Computed values

We ran r2SCAN0 on Sn2BiSbSe6 in R3, #146 (remark: doubtful: it includes the strain energy of another functional's geometry) and found that its energy relative to the composition-weighted average of SnBiSe3 and SnSbSe3 in their R-3 forms is 0.724 meV atom⁻¹.